When TiSi₂O₆ (C222) (+1.2% biaxial strain in the (100) plane) is calculated with DFT-LDA (remark: doubtful), the reciprocal of the direction-averaged inverse hole effective mass is 2.071 m0. We ran GGA-PBE on MgSiO3 (Cm) (remark: doubtful) and found that its reciprocal of the direction-averaged inverse hole effective mass is 1.573 m0. We ran PBE+D3(BJ) on CsCl-type CsH (Pm-3m) (+2.25% shear strain between [110] and [001]) and found that its reciprocal of the direction-averaged inverse hole effective mass is 0.508 m0. We ran PBEsol+D3 on CdPbI₄ (P3m1) and found that its reciprocal of the direction-averaged inverse hole effective mass is 0.864 m0.